r²SCAN run on hafnium-doped zinc blende Zn0.67Mg0.33O, 4.17% of cation sites, with vacancy compensation on 4.17% of cation sites, stress-free, Zn28Mg16Hf2O48 SQS supercell, one configuration (remark: not checked against measurements) finished: ΔE relative to wurtzite = 36.4 meV per formula unit
r²SCAN+rVV10 run on layered hexagonal (held flat) Zn0.67Mg0.33O with S on 8.33% of the anion sites, stress-free, one quasi-random Zn32Mg16O44S4 cell (remark: not checked against measurements) finished: ΔE relative to wurtzite = 95.3 meV per formula unit
HSE06 on r²SCAN+rVV10 geometries run on indium and yttrium co-doped AlN, hexagonal BN-like polymorph with planarity enforced, 12.5% and 12.5% of cation sites respectively, stress-free, Al36In6Y6N48 SQS supercell, one configuration (remark: not checked against measurements) finished: ΔE relative to wurtzite = 252.6 meV per formula unit
r²SCAN+rVV10 run on B3-type ZnS with Cd at 41.7% cation-site occupancy, stress-free, Zn28Cd20S48 SQS supercell, one configuration (remark: not checked against measurements) finished: ΔE relative to wurtzite = -6.3 meV per formula unit
r²SCAN run on zinc blende polymorph of GaN with an anion-site As fraction of 4.17%, Ga48N46As2 supercell, zero stress (remark: not checked against measurements) finished: ΔE relative to wurtzite = 14.4 meV per formula unit
HSE06 on r²SCAN+rVV10 geometries run on beryllium and germanium co-doped AlN, hexagonal BN-like polymorph with planarity enforced, 8.33% and 8.33% of cation sites respectively, stress-free, Al40Be4Ge4N48 SQS supercell, one configuration (remark: not checked against measurements) finished: ΔE relative to wurtzite = 255.1 meV per formula unit
r²SCAN+rVV10 run on layered hexagonal BeO doped with 25 cat% Mg, held flat, stress-free, Be36Mg12O48 SQS supercell, one configuration (remark: not checked against measurements) finished: ΔE relative to wurtzite = 238.3 meV per formula unit
HSE06 on r²SCAN+rVV10 geometries run on zinc and hafnium co-doped Al0.67Sc0.33N, hexagonal BN-like polymorph with planarity enforced, 4.17% and 4.17% of cation sites respectively, stress-free, Al28Sc16Hf2Zn2N48 SQS supercell, one configuration (remark: not checked against measurements) finished: ΔE relative to wurtzite = 54.3 meV per formula unit
PBEsol run on layered hexagonal (held flat) AlN with In on 12.5% of the cation sites and Gd on 12.5% of the cation sites, stress-free, one quasi-random Al36In6Gd6N48 cell (remark: not checked against measurements) finished: ΔE relative to wurtzite = 233.4 meV per formula unit
r²SCAN+rVV10 run on cubic zinc-blende AlN with 8.33% of the cations substituted by Li and 16.7% by Hf, stress-free, Al36Hf8Li4N48 SQS supercell, one configuration (remark: not checked against measurements) finished: ΔE relative to wurtzite = 125.8 meV per formula unit
PBEsol run on zinc blende polymorph of Zn0.67Mg0.33O with an anion-site S fraction of 4.17%, stress-free, Zn32Mg16O46S2 SQS supercell, one configuration (remark: not checked against measurements) finished: ΔE relative to wurtzite = 21.7 meV per formula unit
r²SCAN+rVV10 run on beryllium and titanium co-doped GaN, hexagonal BN-like polymorph with planarity enforced, 8.33% and 8.33% of cation sites respectively, stress-free, Ga40Be4Ti4N48 SQS supercell, one configuration (remark: not checked against measurements) finished: ΔE relative to wurtzite = 372.7 meV per formula unit
r²SCAN run on cubic zinc-blende AlN with 8.33% of the cations substituted by Zn and 8.33% by Sn, stress-free, Al40Zn4Sn4N48 SQS supercell, one configuration (remark: not checked against measurements) finished: ΔE relative to wurtzite = 20.1 meV per formula unit
r²SCAN run on NaCl-type Al0.67Sc0.33N with 2.08% Zn and 2.08% Hf substitution on the cation sublattice, stress-free, Al30Sc16HfZnN48 SQS supercell, one configuration (remark: the same calculation in r2SCAN+rVV10 missed its lab check) finished: ΔE relative to wurtzite = 151.7 meV per formula unit
r²SCAN run on rock salt GaN with Zn on 25% of the cation sites and Ge on 25% of the cation sites, stress-free, one quasi-random Ga24Zn12Ge12N48 cell (remark: the same calculation in r2SCAN+rVV10 missed its lab check) finished: ΔE relative to wurtzite = 818.6 meV per formula unit
r²SCAN+rVV10 run on cubic zinc-blende ZnO with 8.33% of the cations substituted by Na and 8.33% by Y, stress-free, Zn40Na4Y4O48 SQS supercell, one configuration (remark: not checked against measurements) finished: ΔE relative to wurtzite = 19.7 meV per formula unit
HSE06 on r²SCAN+rVV10 geometries run on h-BN-like Zn0.67Mg0.33O with 12.5% La and 6.25% compensating vacancies on the cation sublattice, constrained to be planar, stress-free, Zn23Mg16La6O48 SQS supercell, one configuration (remark: not checked against measurements) finished: ΔE relative to wurtzite = 92.3 meV per formula unit
HSE06 on r²SCAN+rVV10 geometries run on vacancy-compensated Mg-substituted B1-AlN (dopant cation fraction 12.5%, 4.17% of N sites empty), stress-free, Al42Mg6N46 SQS supercell, one configuration (remark: the same calculation in r2SCAN+rVV10 missed its lab check) finished: ΔE relative to wurtzite = 196.8 meV per formula unit
r²SCAN+rVV10 run on NaCl-type AlN with 8.33% Li and 8.33% Ta substitution on the cation sublattice, stress-free, Al40Li4Ta4N48 SQS supercell, one configuration (remark: this method missed its lab check) finished: ΔE relative to wurtzite = 98.9 meV per formula unit
r²SCAN run on h-BN-like ZnO with 4.17% Ge and 4.17% compensating vacancies on the cation sublattice, constrained to be planar, stress-free, Zn44Ge2O48 SQS supercell, one configuration (remark: not checked against measurements) finished: ΔE relative to wurtzite = 90.7 meV per formula unit
LDA run on (Ca, O)-codoped rock-salt Al0.75Sc0.25N with 4.17% of the cations replaced by Ca and 4.17% of the anions by O, stress-free, Al34Sc12Ca2N46O2 SQS supercell, one configuration (remark: the same calculation in r2SCAN+rVV10 missed its lab check) finished: ΔE relative to wurtzite = 81.8 meV per formula unit
PBEsol run on rock salt Al0.67Sc0.33N with P on 4.17% of the anion sites, stress-free, Al32Sc16P2N46 SQS supercell, one configuration (remark: the same calculation in r2SCAN+rVV10 missed its lab check) finished: ΔE relative to wurtzite = 98.3 meV per formula unit
LDA run on cubic zinc-blende AlN with 8.33% of the cations substituted by Ga and 8.33% by La, stress-free, Al40Ga4La4N48 SQS supercell, one configuration (remark: not checked against measurements) finished: ΔE relative to wurtzite = 43.5 meV per formula unit
r²SCAN run on NaCl-type AlN with 8.33% Be and 8.33% Ti substitution on the cation sublattice, stress-free, Al40Be4Ti4N48 SQS supercell, one configuration (remark: the same calculation in r2SCAN+rVV10 missed its lab check) finished: ΔE relative to wurtzite = 291.0 meV per formula unit
HSE06 on r²SCAN+rVV10 geometries run on layered hexagonal (held flat) AlN with Zn on 16.7% of the cation sites and Ge on 16.7% of the cation sites, stress-free, one quasi-random Al32Zn8Ge8N48 cell (remark: not checked against measurements) finished: ΔE relative to wurtzite = 333.6 meV per formula unit
r²SCAN run on rock salt GaN with Zn on 12.5% of the cation sites and Sn on 12.5% of the cation sites, stress-free, one quasi-random Ga36Zn6Sn6N48 cell (remark: the same calculation in r2SCAN+rVV10 missed its lab check) finished: ΔE relative to wurtzite = 782.3 meV per formula unit
r²SCAN run on zinc and hafnium co-doped Al0.75Sc0.25N, hexagonal BN-like polymorph with planarity enforced, 4.17% and 4.17% of cation sites respectively, stress-free, Al32Sc12Hf2Zn2N48 SQS supercell, one configuration (remark: not checked against measurements) finished: ΔE relative to wurtzite = 104.4 meV per formula unit
LDA run on NaCl-type GaN with 4.17% Be and 4.17% Si substitution on the cation sublattice, stress-free, Ga44Be2Si2N48 SQS supercell, one configuration (remark: the same calculation in r2SCAN+rVV10 missed its lab check) finished: ΔE relative to wurtzite = 876.6 meV per formula unit
LDA run on cubic zinc-blende Al0.67Sc0.33N with 8.33% of the cations substituted by Zn and 8.33% by Si, stress-free, Al24Sc16Si4Zn4N48 SQS supercell, one configuration (remark: not checked against measurements) finished: ΔE relative to wurtzite = 72.5 meV per formula unit